compound & symmetry & case & theory & remark & result \\
\hline
(010)-oriented NaInGe$_2$N$_4$ surface & Pc & against: water & G₀W₀@r2SCAN, with the vacuum from r2SCAN & - & ionisation energy by G0W0 6.20 eV; electron affinity by G0W0 3.37 eV \\
LiAgF4 & Cmc21 & (110) surface & band alignment in G0W0 (on r2SCAN's bands) & - & ionisation energy by G0W0 10.65 eV; electron affinity by G0W0 5.88 eV \\
(001)-oriented HgBeO$_2$ surface & P2$_1$ & - & band alignment in G0W0 (on r2SCAN's bands) & - & ionisation energy by G0W0 8.24 eV; electron affinity by G0W0 at the most stable face 5.26 eV \\
Na3LiPt4As4S8 & P1 & (001) surface, against: InP & band alignment in G0W0 (on r2SCAN's bands) & - & ionisation energy by G0W0 5.70 eV; electron affinity by G0W0 3.11 eV; barrier for electrons from InP by G0W0 at the most stable face 1.43 eV; barrier for holes from InP by G0W0 at the most stable face -0.29 eV; limiting barrier from InP by G0W0 -0.29 eV \\
(101)-oriented Al$_2$TeO$_6$ surface & P4$_2$/mnm & - & band alignment in G0W0 (on r2SCAN's bands) & - & ionisation energy by G0W0 9.00 eV; electron affinity by G0W0 at the most stable face 3.65 eV \\
In4Ga3O9(AsO4) & R-3 & (0001) surface & band alignment in G0W0 (on r2SCAN's bands) & - & ionisation energy by G0W0 10.92 eV; electron affinity by G0W0 at the most stable face 7.80 eV \\
(010)-oriented ordered Cs$_{0.5}$K$_{0.5}$Se surface & Pmc2$_1$ & - & band alignment in G0W0 (on r2SCAN's bands) & - & ionisation energy by G0W0 3.68 eV; electron affinity by G0W0 at the most stable face 0.62 eV \\
(010)-oriented PbSn$_3$O$_8$ surface & Cmmm & - & band alignment in G0W0 (on r2SCAN's bands) & - & ionisation energy by G0W0 9.19 eV; electron affinity by G0W0 6.95 eV \\
(110)-oriented GeAs$_2$O$_7$ surface & Pnn2 & - & band alignment in G0W0 (on r2SCAN's bands) & - & ionisation energy by G0W0 11.96 eV; electron affinity by G0W0 at the most stable face 6.18 eV \\
BaSr2As2S6 & Cc & (010) surface, against: CdTe & band alignment in G0W0 (on r2SCAN's bands) & - & ionisation energy by G0W0 5.72 eV; electron affinity by G0W0 2.28 eV; barrier for electrons from CdTe by G0W0 at the most stable face 2.20 eV; barrier for holes from CdTe by G0W0 at the most stable face -0.56 eV; limiting barrier from CdTe by G0W0 -0.56 eV \\
(100)-oriented zircon-type holmium arsenate surface & - & - & band alignment in G0W0 (on r2SCAN's bands) & 4f levels left out & ionisation energy by G0W0 9.89 eV; electron affinity by G0W0 at the most stable face 2.66 eV \\
(001)-oriented Cs$_3$Li$_2$AlAs$_2$Te surface & Cmme & - & band alignment in G0W0 (on r2SCAN's bands) & - & ionisation energy by G0W0 2.55 eV; electron affinity by G0W0 at the most stable face -0.24 eV \\
GeO$_2$ (germanium dioxide) & Pbca & (210) surface & band alignment in G0W0 (on r2SCAN's bands) & - & ionisation energy by G0W0 9.82 eV; electron affinity by G0W0 at the most stable face 4.89 eV \\
Ca3TeO6 & P-31c & (0001) surface & G₀W₀@r2SCAN, with the vacuum from r2SCAN & - & ionisation energy by G0W0 7.05 eV; electron affinity by G0W0 0.96 eV \\
Bi$_2$WO$_6$ (bismuth tungstate) & C2/m & (20-1) surface & band alignment in G0W0 (on r2SCAN's bands) & - & ionisation energy by G0W0 7.73 eV; electron affinity by G0W0 4.46 eV; margin for making hydrogen at pH 7 by G0W0 -0.43 eV; margin for making oxygen at pH 7 by G0W0 2.48 eV; limiting margin for splitting neutral water by G0W0 at the most stable face -0.43 eV \\
(0001)-oriented Rb$_4$Y$_2$CdHfO$_8$ surface & P312 & - & band alignment in G0W0 (on r2SCAN's bands) & - & ionisation energy by G0W0 2.72 eV; electron affinity by G0W0 -2.57 eV \\
(110)-oriented Li$_3$Ba$_3$Lu$_2$BiO$_9$ surface & C222$_1$ & - & G₀W₀@r2SCAN, with the vacuum from r2SCAN & - & ionisation energy by G0W0 4.06 eV; electron affinity by G0W0 -0.07 eV \\
CaBiSbO6 & P312 & (0001) surface & band alignment in G0W0 (on r2SCAN's bands) & - & ionisation energy by G0W0 7.36 eV; electron affinity by G0W0 at the most stable face 3.59 eV \\
PbSn(PO4)2 & P21/c & (010) surface & band alignment in G0W0 (on r2SCAN's bands) & - & ionisation energy by G0W0 9.92 eV; electron affinity by G0W0 at the most stable face 2.98 eV \\
(001)-oriented BiMoO$_4$Cl surface & C2/m & - & band alignment in G0W0 (on r2SCAN's bands) & - & ionisation energy by G0W0 8.94 eV; electron affinity by G0W0 at the most stable face 6.25 eV \\
NaAcTe2 & R-3m & (0001) surface & band alignment in G0W0 (on r2SCAN's bands) & about 0.9 eV more on a face of like energy & ionisation energy by G0W0 4.94 eV; electron affinity by G0W0 at the most stable face 2.17 eV \\
(110)-oriented TiTeO$_5$ surface & P2$_1$/c & - & band alignment in G0W0 (on r2SCAN's bands) & about 0.7 eV less on a face of like energy & ionisation energy by G0W0 10.19 eV; electron affinity by G0W0 at the most stable face 6.18 eV \\
(010)-oriented ZnSbO$_3$F surface & P-1 & - & band alignment in G0W0 (on r2SCAN's bands) & - & ionisation energy by G0W0 9.45 eV; electron affinity by G0W0 at the most stable face 5.56 eV \\
(10-2)-oriented Hg$_2$(HF)(OH)$_2$F$_2$ surface & P2$_1$ & - & band alignment in G0W0 (on r2SCAN's bands) & - & ionisation energy by G0W0 9.34 eV; electron affinity by G0W0 at the most stable face 4.55 eV \\
(101)-oriented NaLiGa$_2$Te$_4$ surface & I-4 & against: water & band alignment in G0W0 (on r2SCAN's bands) & from the mean of two faces 0.6 eV apart & ionisation energy by G0W0 6.32 eV; electron affinity by G0W0 3.42 eV; margin for making hydrogen at pH 7 by G0W0 0.61 eV; margin for making oxygen at pH 7 by G0W0 1.07 eV; limiting margin for splitting neutral water by G0W0 at the most stable face 0.61 eV \\
(110)-oriented CaCdGe$_2$N$_4$ surface & I-4 & against: water & band alignment in G0W0 (on r2SCAN's bands) & from the mean of two faces 1.3 eV apart & ionisation energy by G0W0 6.29 eV; electron affinity by G0W0 3.47 eV; margin for making hydrogen at pH 7 by G0W0 0.55 eV; margin for making oxygen at pH 7 by G0W0 1.03 eV; limiting margin for splitting neutral water by G0W0 at the most stable face 0.55 eV \\
(001)-oriented CrSn$_2$O$_4$(PO$_4$)$_2$ surface & P2$_1$/c & - & band alignment in G0W0 (on r2SCAN's bands) & - & ionisation energy by G0W0 10.82 eV; electron affinity by G0W0 5.80 eV \\
(20-1)-oriented Sr$_3$As$_2$S$_6$ surface & C2/c & - & band alignment in G0W0 (on r2SCAN's bands) & - & ionisation energy by G0W0 5.70 eV; electron affinity by G0W0 3.29 eV; barrier for holes from CdTe by G0W0 at the most stable face -0.59 eV; limiting barrier from CdTe by G0W0 -0.59 eV; barrier for electrons from CdTe by G0W0 at the most stable face 1.19 eV \\
LiScU2O4Cl8 & P-1 & (001) surface & band alignment in G0W0 (on r2SCAN's bands) & - & ionisation energy by G0W0 9.46 eV; electron affinity by G0W0 4.49 eV \\
(310)-oriented Li$_2$CdCl$_4$ surface & Fd-3m & - & band alignment in G0W0 (on r2SCAN's bands) & - & ionisation energy by G0W0 9.72 eV; electron affinity by G0W0 at the most stable face 3.09 eV \\
(01-12)-oriented K$_2$BaO$_2$ surface & P-3m1 & - & band alignment in G0W0 (on r2SCAN's bands) & - & ionisation energy by G0W0 3.96 eV; electron affinity by G0W0 -0.26 eV \\
Pb2MgCdTe2O12 & P-3 & (0001) surface & band alignment in G0W0 (on r2SCAN's bands) & - & ionisation energy by G0W0 9.10 eV; electron affinity by G0W0 at the most stable face 6.17 eV \\